Calculated properties

* LaNiCuSi2 (space group No. 119), (100) surface, 4.1 Å thick layer: DFT (r2SCAN) calculated band gap 0.00 eV